* BaSr2Ca2O5 (No. 12): vdW-DF-cx mixing energy relative to BaSr4O5 and BaCa4O5 in the C2/m structure 14.07 meV atom⁻¹